Q: What does PBEsol give for a $\mathrm{Zr_{Ti}}$ center (12-fold site) in AlGa$_2$Ge$_5$Ti$_4$ in C2 (1-in-16 replacement)?
A: The substitution energy is -0.49 eV.

Task: estimate the HSE06 result for a $\mathrm{Sn_{Zn}}$ center (site 2 of 2) in 4H-SZn (1-in-16 replacement).
Answer: substitution energy 2.78 eV